TASK on r2SCAN+rVV10 geometries predicts that 2H-MoSe2 (space group P63/mmc) with I replacing 2.08% of the Se atoms (6.7×10²⁰ cm⁻³) (bulk layered structure, periodically repeated neutral impurities, r2SCAN+rVV10 lattice of the pure host, spin-orbit coupling not included) (remark: not checked against measurements; its carriers are neither clearly free nor bound; the conduction band edge is ill-defined) has a shift of the lowest majority-spin component of the split CBM relative to the undoped CBM of -0.259 eV, a spectral weight of the lowest CBM-derived majority-spin level of 26 %, a dopant-induced energy shift of the second-lowest level arising from conduction-band-edge splitting in the majority-spin channel of -0.041 eV, a spectral weight of the second-lowest CBM-derived level (majority spin) of 54 %, a majority-spin shift of the third-lowest conduction-band-edge sublevel upon doping of 0.042 eV and a spectral weight of the third-lowest level into which the conduction band edge splits, majority spin of 14 %.

LAK on r2SCAN geometries predicts that F-43m AlSb containing 2.7×10²⁰ cm⁻³ of C_Al defects (1.56% of Al sites) (periodically repeated neutral impurity, at the pure host's r2SCAN+rVV10 lattice constants, SOC not included) (remark: not checked against measurements) has a shift of the lowest majority-spin component of the split CBM relative to the undoped CBM of -0.019 eV, a spectral weight of the lowest CBM-derived majority-spin level of 82 %, a dopant-induced energy shift of the second-lowest level arising from conduction-band-edge splitting in the majority-spin channel of 0.125 eV and a spectral weight of the second-lowest CBM-derived level (majority spin) of 13 %.

LAK on r2SCAN geometries gives cubic BN (F-43m) with S on 1.56% of the N sites (1.3×10²¹ cm⁻³) (periodic array of neutral dopants, at the undoped r2SCAN lattice, no spin-orbit coupling) (remark: not checked against measurements) a change in energy on doping of the lowest level arising from the conduction band edge splitting of -0.195 eV, a fraction of conduction-band-edge spectral weight in the lowest of the split levels of 33 %, a shift with doping of the next-to-lowest level of the split conduction band minimum (CBM) of -0.150 eV and a spectral weight of the second-lowest level formed by splitting of the conduction band edge Ec of 66 %.

TASK on r2SCAN+rVV10 geometries predicts that Br-substituted 2H-MoTe2 (P63/mmc, 6.25% of the Te sublattice, 1.6×10²¹ dopants/cm³) (layered bulk, q = 0 dopants in a periodic supercell, cell fixed at the host r2SCAN+rVV10 lattice, dopant site m, spin-orbit coupling not included) (remark: not checked against measurements; another form is close in energy, and other methods may prefer it; the conduction band edge is ill-defined) has a spin-down (minority) shift on doping of the lowest branch of the split conduction band edge of -0.085 eV, a spectral weight (SW) of the lowest-energy minority-spin level arising from CBM splitting of 16 %, a shift due to doping of the second-lowest minority-spin level arising from the splitting of the conduction band minimum (CBM) of 0.087 eV, a CBM spectral weight in the second lowest of its split levels (minority spin) of 65 %, a shift upon doping of the third-lowest split CB-edge level, spin-minority of 0.300 eV and a spectral weight of the third-lowest level into which the conduction band edge splits, minority spin of 7 %.

HSE06 on r2SCAN geometries predicts that 3C-SiC (F-43m) with V on 3.12% of the C sites (1.5×10²¹ cm⁻³) (periodic array of neutral dopants, at the undoped r2SCAN lattice, site symmetry 3m, no spin-orbit coupling) (remark: not checked against measurements; the conduction band edge is ill-defined) has a shift of the lowest majority-spin component of the split CBM relative to the undoped CBM of -1.134 eV, a spectral weight of the lowest CBM-derived majority-spin level of 13 %, a dopant-induced energy shift of the second-lowest level arising from conduction-band-edge splitting in the majority-spin channel of -0.975 eV, a spectral weight of the second-lowest CBM-derived level (majority spin) of 25 %, a majority-spin shift of the third-lowest conduction-band-edge sublevel upon doping of 0.494 eV and a spectral weight of the third-lowest level into which the conduction band edge splits, majority spin of 38 %.

HSE06 on r2SCAN geometries gives 4H-SiC (space group P6₃mc) in which Ti replaces 2.78% of the C atoms (1.3×10²¹ cm⁻³) (charge-neutral periodic doping, quasicubic site bonded to 4 silicon atoms, cell fixed to the undoped r2SCAN lattice, dopant site symmetry m, no spin-orbit interaction) (remark: not checked against measurements) a change in energy on doping of the lowest level arising from the conduction band edge splitting of -1.336 eV, a fraction of conduction-band-edge spectral weight in the lowest of the split levels of 9 %, a shift with doping of the next-to-lowest level of the split conduction band minimum (CBM) of -0.010 eV, a spectral weight of the second-lowest level formed by splitting of the conduction band edge Ec of 55 %, a dopant-induced energy shift of the third-lowest level arising from conduction-band-edge splitting of 0.462 eV and a percentage spectral weight of the third-lowest split CBM level of 9 %.

TASK on r2SCAN geometries predicts that Mg-doped BAs (F-43m, 3.12% of B sites substituted, 1.1×10²¹ cm⁻³) (neutral dopants in a periodic supercell, undoped r2SCAN lattice parameters, without SOC) (remark: not checked against measurements) has a change in energy on doping of the lowest level arising from the conduction band edge splitting of 0.072 eV, a fraction of conduction-band-edge spectral weight in the lowest of the split levels of 84 %, a shift with doping of the next-to-lowest level of the split conduction band minimum (CBM) of 0.137 eV and a spectral weight of the second-lowest level formed by splitting of the conduction band edge Ec of 10 %.

r2SCAN predicts that F-43m BAs containing 5.7×10²⁰ cm⁻³ of Te_As defects (1.56% of As sites) (neutral dopants in a periodic supercell, undoped r2SCAN lattice parameters, without SOC) (remark: not checked against measurements) has a change in energy on doping of the lowest level arising from the conduction band edge splitting of -0.065 eV, a fraction of conduction-band-edge spectral weight in the lowest of the split levels of 88 %, a shift with doping of the next-to-lowest level of the split conduction band minimum (CBM) of 0.000 eV and a spectral weight of the second-lowest level formed by splitting of the conduction band edge Ec of 11 %.

r2SCAN predicts that F-43m SiGe containing 7.3×10²⁰ cm⁻³ of O_Ge defects (3.12% of Ge sites) (ordered alloy, periodic array of neutral dopants, at the undoped r2SCAN lattice, site symmetry mm2, no spin-orbit coupling) (remark: not checked against measurements) has a change in energy on doping of the lowest level arising from the conduction band edge splitting of -0.018 eV, a fraction of conduction-band-edge spectral weight in the lowest of the split levels of 79 %, a shift with doping of the next-to-lowest level of the split conduction band minimum (CBM) of 0.113 eV and a spectral weight of the second-lowest level formed by splitting of the conduction band edge Ec of 12 %.

LAK on r2SCAN+rVV10 geometries predicts that Sb-substituted 2H-MoSe2 (P63/mmc, 6.25% of the Se sublattice, 2.0×10²¹ dopants/cm³) (bulk layered structure, periodically repeated neutral impurities, r2SCAN+rVV10 lattice of the pure host, spin-orbit coupling not included) (remark: not checked against measurements) has a spin-down (minority) shift on doping of the lowest branch of the split conduction band edge of 0.047 eV, a spectral weight (SW) of the lowest-energy minority-spin level arising from CBM splitting of 86 %, a shift due to doping of the second-lowest minority-spin level arising from the splitting of the conduction band minimum (CBM) of 0.193 eV and a CBM spectral weight in the second lowest of its split levels (minority spin) of 9 %.

r2SCAN gives InP (F-43m) with F on 3.12% of the P sites (6.1×10²⁰ cm⁻³) (periodic array of neutral dopants, at the undoped r2SCAN+rVV10 lattice, site symmetry mm2, no spin-orbit coupling) (remark: not checked against measurements; another form is close in energy, and other methods may prefer it) a change in energy on doping of the lowest level arising from the conduction band edge splitting of -1.703 eV, a fraction of conduction-band-edge spectral weight in the lowest of the split levels of 10 %, a shift with doping of the next-to-lowest level of the split conduction band minimum (CBM) of 0.165 eV and a spectral weight of the second-lowest level formed by splitting of the conduction band edge Ec of 80 %.

LAK on r2SCAN geometries gives 3C-SiC (F-43m) containing 1.5×10²¹ cm⁻³ of substitutional O_C (3.12% of the C sublattice) (neutral dopants in a periodic supercell, lattice constants fixed at the undoped r2SCAN values, 3m site symmetry, without SOC) (remark: not checked against measurements; another form is close in energy, and other methods may prefer it) a change in energy on doping of the lowest level arising from the conduction band edge splitting of -0.679 eV, a fraction of conduction-band-edge spectral weight in the lowest of the split levels of 29 %, a shift with doping of the next-to-lowest level of the split conduction band minimum (CBM) of 0.047 eV and a spectral weight of the second-lowest level formed by splitting of the conduction band edge Ec of 66 %.

TASK on r2SCAN geometries gives GaAlAs2 (P-4m2) containing 1.4×10²¹ Si atoms/cm³ in place of 12.5% of the Ga atoms (ordered alloy supercell, periodic charge-neutral doping, pristine r2SCAN lattice constants, SOC not included) (remark: not checked against measurements) a change in energy on doping of the lowest level arising from the conduction band edge splitting of -0.305 eV, a fraction of conduction-band-edge spectral weight in the lowest of the split levels of 47 %, a shift with doping of the next-to-lowest level of the split conduction band minimum (CBM) of -0.122 eV and a spectral weight of the second-lowest level formed by splitting of the conduction band edge Ec of 48 %.

r2SCAN predicts that cubic SrTiO3 (Pm-3m) with Sn on 12.5% of the Ti sites (2.1×10²¹ cm⁻³) (periodic array of neutral dopants, at the undoped r2SCAN lattice, no spin-orbit coupling) (remark: not checked against measurements; forms that distort the whole host were lower) has a change in energy on doping of the lowest level arising from the conduction band edge splitting of -22.572 eV, a fraction of conduction-band-edge spectral weight in the lowest of the split levels of 10 %, a shift with doping of the next-to-lowest level of the split conduction band minimum (CBM) of 0.064 eV, a spectral weight of the second-lowest level formed by splitting of the conduction band edge Ec of 61 %, a dopant-induced energy shift of the third-lowest level arising from conduction-band-edge splitting of 0.702 eV and a percentage spectral weight of the third-lowest split CBM level of 26 %.

r2SCAN gives c-BN:O (F-43m) with O_N on 1.56% of N sites, 1.3×10²¹ cm⁻³ (neutral dopants in a periodic supercell, undoped r2SCAN lattice parameters, without SOC) (remark: not checked against measurements) a change in energy on doping of the lowest level arising from the conduction band edge splitting of -0.407 eV, a fraction of conduction-band-edge spectral weight in the lowest of the split levels of 30 %, a shift with doping of the next-to-lowest level of the split conduction band minimum (CBM) of 0.044 eV and a spectral weight of the second-lowest level formed by splitting of the conduction band edge Ec of 67 %.

TASK on r2SCAN geometries predicts that F-43m CdTe containing 2.3×10²⁰ cm⁻³ of In_Cd defects (1.56% of Cd sites) (periodically repeated neutral impurity, at the pure host's r2SCAN+rVV10 lattice constants, SOC not included) (remark: not checked against measurements; its carriers are neither clearly free nor bound; the conduction band edge is ill-defined) has a shift of the lowest majority-spin component of the split CBM relative to the undoped CBM of -0.231 eV, a spectral weight of the lowest CBM-derived majority-spin level of 56 %, a dopant-induced energy shift of the second-lowest level arising from conduction-band-edge splitting in the majority-spin channel of 0.211 eV and a spectral weight of the second-lowest CBM-derived level (majority spin) of 42 %.

r2SCAN predicts that hexagonal SiC (4H, P6₃mc) containing 3.8×10²⁰ Bi atoms/cm³ in place of 0.781% of the Si atoms (neutral dopant in a periodic supercell, quasi-cubic site with 4 C neighbors, undoped r2SCAN lattice parameters, 3m site symmetry, without SOC) (remark: not checked against measurements; another form is close in energy, and other methods may prefer it) has a spin-down (minority) shift on doping of the lowest branch of the split conduction band edge of -0.238 eV, a spectral weight (SW) of the lowest-energy minority-spin level arising from CBM splitting of 13 %, a shift due to doping of the second-lowest minority-spin level arising from the splitting of the conduction band minimum (CBM) of -0.024 eV, a CBM spectral weight in the second lowest of its split levels (minority spin) of 66 %, a shift upon doping of the third-lowest split CB-edge level, spin-minority of 0.062 eV and a spectral weight of the third-lowest level into which the conduction band edge splits, minority spin of 17 %.

r2SCAN on r2SCAN+rVV10 geometries gives 2H-WSe2 (P63/mmc) with V on 12.5% of the W sites (2.0×10²¹ cm⁻³) (bulk layered crystal, periodic array of neutral dopants, at the undoped r2SCAN+rVV10 lattice, no spin-orbit coupling) (remark: not checked against measurements) a shift of the lowest majority-spin component of the split CBM relative to the undoped CBM of -0.053 eV, a spectral weight of the lowest CBM-derived majority-spin level of 29 %, a dopant-induced energy shift of the second-lowest level arising from conduction-band-edge splitting in the majority-spin channel of 0.062 eV and a spectral weight of the second-lowest CBM-derived level (majority spin) of 59 %.

r2SCAN predicts that substitutionally Sn-doped MgZnO2 (Pmc21), Sn_Mg on 3.12% of the Mg sites, 6.6×10²⁰ cm⁻³ (ordered alloy supercell, periodic charge-neutral doping, pristine r2SCAN lattice constants, SOC not included) (remark: not checked against measurements; the conduction band edge is ill-defined) has a change in energy on doping of the lowest level arising from the conduction band edge splitting of -1.219 eV, a fraction of conduction-band-edge spectral weight in the lowest of the split levels of 23 %, a shift with doping of the next-to-lowest level of the split conduction band minimum (CBM) of 0.285 eV and a spectral weight of the second-lowest level formed by splitting of the conduction band edge Ec of 75 %.

r2SCAN predicts that F-43m InSb containing 9.0×10²⁰ cm⁻³ of S_Sb defects (6.25% of Sb sites) (periodically repeated neutral impurity, at the pure host's r2SCAN+rVV10 lattice constants, SOC not included) (remark: not checked against measurements; the doped cell's gap is inverted) has a change in energy on doping of the lowest level arising from the conduction band edge splitting of -0.353 eV, a fraction of conduction-band-edge spectral weight in the lowest of the split levels of 89 %, a shift with doping of the next-to-lowest level of the split conduction band minimum (CBM) of 1.323 eV and a spectral weight of the second-lowest level formed by splitting of the conduction band edge Ec of 7 %.

HSE06 on r2SCAN+rVV10 geometries predicts that γ-InSe (R3m) with Cl on 6.25% of the Se sites (1.1×10²¹ cm⁻³) (bulk layered crystal, periodic array of neutral dopants, site beside 3 In (in its layer's upper half, along z), at the undoped r2SCAN+rVV10 lattice, no spin-orbit coupling) (remark: not checked against measurements; the conduction band edge is ill-defined) has a shift of the lowest majority-spin component of the split CBM relative to the undoped CBM of -0.539 eV, a spectral weight of the lowest CBM-derived majority-spin level of 38 %, a dopant-induced energy shift of the second-lowest level arising from conduction-band-edge splitting in the majority-spin channel of 0.068 eV and a spectral weight of the second-lowest CBM-derived level (majority spin) of 58 %.